formula & case & functional & remark & quadrupole coupling eQVzz/h of ⁶⁷Zn [MHz] & net spin on the atom (in its Voronoi cell) [electrons] \\
\hline
ZnO & O vacancy, charge +1, spin 1/2, about C3v symmetry, nucleus: Zn with 3 O at 1.93 to 1.94 Å, with the most spin, mean of 3 alike & PBEsol on HSE06 geometries & this charge is never the stable one & 45.0 & 0.128 \\